First-principles data

GaN [Pm-3n] was studied in G0W0@r2SCAN, where its minimum direct G0W0 band gap (r2SCAN starting point) equals 3.09 eV and its difference between the direct and fundamental band gaps (G0W0 from r2SCAN) equals 0.00 eV. When GaN (P63mc) is measured, the band gap is 3.5 eV (bulk). ordered Sn0.5Si0.5Se2 [I-4] (start: r²SCAN) was studied in G0W0@r2SCAN, where its minimum direct G0W0 band gap (r2SCAN starting point) equals 2.99 eV and its difference between the direct and fundamental band gaps (G0W0 from r2SCAN) equals 0.01 eV.